Calculated properties

According to r²SCAN+rVV10, Y$_{2}$Si$_{2}$O$_{7}$ [P2$_{1}$/m] has a calculated band gap of 5.93 eV.
According to HSE06, CaSiTeO$_{6}$ [P6$_{3}$22] has a calculated band gap of 5.40 eV.
At the r²SCAN+rVV10 level, CaTa$_{2}$O$_{7}$H$_{2}$ [Amm2] shows a calculated band gap of 2.91 eV.
At the r2SCAN level, Sc$_{2}$N [P6$_{3}$/mmc] shows a calculated band gap of 0.00 eV.
At the r2SCAN level, RuCu$_{7}$Bi$_{8}$O$_{8}$Se$_{8}$ [P$\bar{4}$m2] shows a calculated band gap of 0.00 eV.
According to DD-r²SCANH with spin-orbit coupling, Be$_{3}$ZnTe$_{4}$ [P$\bar{4}$3m] has a calculated band gap of 2.70 eV.
According to HSE06, Cs2HfO3 [Cmcm] has a calculated band gap of 5.38 eV.
At the HSE06 level, Al$_{35}$MnON$_{35}$ [P3m1] shows a calculated band gap of 3.91 eV.
According to HSE06, Be$_{2}$Y$_{2}$CaSi$_{2}$O$_{10}$ [P2$_{1}$/c] has a calculated band gap of 6.68 eV.
At the r2SCAN level, InGa6TcSi8O28 [P1] shows a calculated band gap of 0.93 eV.
At the r²SCAN+D4 level, GaGeH$_{3}$CO$_{3}$ [P$\bar{3}$1c] shows a calculated band gap of 4.43 eV.
At the r²SCAN+rVV10 level, MgCd2Te3 [P42/mnm] shows a calculated band gap of 1.90 eV.
At the HSE06 level, Li4Pr2BeSiO8 [P-42m] (remark: 4f levels left out) shows a calculated band gap of 5.61 eV.
According to HSE06, cubic perovskite MnBaO$_{3}$ has a calculated band gap of 1.65 eV.
At the HSE06 level, Al$_{7}$GaMn$_{3}$CaTe$_{16}$ [P1] shows a calculated band gap of 2.06 eV.
At the HSE06 level, CdMg$_{2}$Te$_{3}$ [P4$_{2}$/mnm] shows a calculated band gap of 2.78 eV.